## cubic HfSrO3 (space group Pm-3m, no. 221)
DFT-PBE results
electron effective mass: 0.48 m_e

## CaNb2O6 (space group P42/mnm)
PW91 results
electron effective mass: 1.26 m_e

## ordered PbS0.25Se0.75 (space group I4/mmm, no. 139)
SCAN results
electron effective mass: 0.15 m_e

## ordered Sn0.5Ge0.5O2 (space group Pmn2_1, no. 31), uniaxially strained by -2% along [100]
DFT-PBEsol results
electron effective mass: 0.20 m_e

## ordered MoS1.25Se0.75 (space group P3m1, no. 156), +1.2% biaxial strain parallel to (0001)
PBE+D3(BJ) results
remark: doubtful: the gap is so narrow that the bands may be inverted
electron effective mass: 0.83 m_e

## TiHfSr2O6 (space group P4/m, no. 83)
DFT-r2SCAN results
electron effective mass: 0.72 m_e

## Sr3PSb (space group Pmm2, no. 25)
DFT-PBEsol results
remark: doubtful: the gap is so narrow that the bands may be inverted
electron effective mass: 0.28 m_e

## Si3GeAs4SeO (space group P1, no. 1)
DFT (LDA) results
electron effective mass: 0.54 m_e

## NbKSe3 (space group R3m, no. 160)
rSCAN results
electron effective mass: 0.45 m_e

## Si2N2O (space group Cmc2_1, no. 36), +3% biaxial strain in (100), no Poisson relaxation
DFT-PBEsol results
electron effective mass: 0.44 m_e

## PbSi3C4 (space group P3m1, no. 156)
PBEsol+SOC results
electron effective mass: 0.34 m_e

## Ti3SrBa2O9 (space group Cmmm, no. 65), at 8 GPa
DFT-r2SCAN results
electron effective mass: 0.60 m_e